{"compound": "gaseous Sr(O2CH)", "system": "name: (formato)strontium", "method": "ωB97M-V//ωB97X-D3(BJ)", "Sr 5s share of the orbital emptied by vertical ionization [%]": 84, "share of the orbital emptied by vertical ionization that lies outside the free atoms' occupied shells [%]": 12, "root-mean-square radius of the orbital emptied by vertical ionization [Å]": 2.4}